First-principles data

initially bare cubic TaN(100), then modified (N replaced by 3 Cl: 2.6 per nm²), recoil ejection of Cl from the surface, 4.493 eV Cl recoil perpendicular to and away from the surface, outermost site, 1 Cl–Ta surface bond, cell area 0.77 nm², 0 K, one run | r2SCAN molecular dynamics | upward displacement of the Cl atom at 10.61 fs: 0.50 Å | upward displacement of the Cl atom at 23.95 fs: 1.03 Å | upward displacement of the Cl atom at 40.26 fs: 1.55 Å | upward displacement of the Cl atom at 59.91 fs: 2.05 Å | upward displacement of the Cl atom at 82.36 fs: 2.55 Å